Computed values

According to HSE06 on r²SCAN geometries, an O atom (bonded to 4 Zn; 3.05 Å from the defect) at an O vacancy (charge +2; the missing O was bonded to 4 Zn; nearest metals Zn at 2.0 Å, Zn at 2.1 Å, Zn at 2.2 Å, Zn at 2.8 Å and Zn at 3.3 Å) in amorphous In-Ga-Zn oxide (In:Ga:Zn = 1:1:4) (remark: such values missed their lab check; a learned potential made the glass) has a quadrupole coupling C_Q of ¹⁷O of 2.66 MHz.